First-principles data

Calculations on FeNiAs [P-62m] with MACE-MPA-0 (machine-learned potential) (remark: not the ground state) yield a lowest optical phonon at the zone centre (negative if imaginary) of 91.92 cm⁻¹.
Calculations on HfAu5Zn4 [P4/mmm, no. 123] with MACE-MPA-0 (machine-learned potential) yield a lowest optical phonon at the zone centre (negative if imaginary) of 32.87 cm⁻¹.
Calculations on BeHg2Se2Te [P3m1, no. 156] with PBEsol yield a lowest optical phonon at the zone centre (negative if imaginary) of 20.71 cm⁻¹.
Calculations on high-temperature La2WO6 (-1.5% biaxial strain in the (001) plane) with PBEsol yield a lowest optical phonon at the zone centre (negative if imaginary) of 39.98 cm⁻¹, a mean electronic relative permittivity of 4.743 and a long-wavelength refractive index (mean over directions) of 2.178.
With r2SCAN+D3(BJ), we obtain for CClN [Pmmn, no. 59] (at 1.5 GPa) a lowest optical phonon at the zone centre (negative if imaginary) of 84.71 cm⁻¹.
Calculations on Pt5PdGe3 [Amm2, no. 38] with PET-OMat-S (machine-learned potential) yield a lowest optical phonon at the zone centre (negative if imaginary) of 45.48 cm⁻¹.
With PBEsol, we obtain for Nb3Al2Mo3 [Immm] a lowest optical phonon at the zone centre (negative if imaginary) of 77.13 cm⁻¹.
Calculations on BaAl4 [I4/mmm, no. 139] with vdW-DF-C09 yield a lowest optical phonon at the zone centre (negative if imaginary) of 75.38 cm⁻¹.
With SevenNet-l3i5 (machine-learned potential), we obtain for PbBiSe2F [P4/nmm, no. 129] a lowest optical phonon at the zone centre (negative if imaginary) of 19.91 cm⁻¹.
With rev-vdW-DF2, we obtain for PoAsBr [P3m1, no. 156] a lowest optical phonon at the zone centre (negative if imaginary) of 67.21 cm⁻¹.
With PET-OMAD-S (machine-learned potential), we obtain for Mg8Ag6AlSn [I4/mmm, no. 139] (remark: doubtful: it relaxed to a cell whose proportions differ from the given one's by over 8%) a lowest optical phonon at the zone centre (negative if imaginary) of 53.95 cm⁻¹.
Calculations on CrPtPdNi [P2/m, no. 10] with MACE-MPA-0 (machine-learned potential) (remark: not the ground state) yield a lowest optical phonon at the zone centre (negative if imaginary) of 61.48 cm⁻¹.